Within r²SCAN+U, Ca2Cr5O10 (space group No. 12) is found to have a formation energy from the elements of -2.57 eV per atom.